Task: estimate the HSE06 with spin-orbit coupling result for Sn<sub>2</sub>Ba [P-3m1, no. 164].
Answer: bandgap calculated using HSE06 with SOC 0.00 eV and signed inversion gap at the HSE06 level (positive if normal, negative if inverted) -1.52 eV